- inverse perovskite Ca$_{3}$OPb: PBE enthalpy of formation -1.5 eV per atom
- KSe3Br [R3m]: PBEsol lowest optical phonon frequency at Γ (imaginary shown as negative) -39.17 cm-1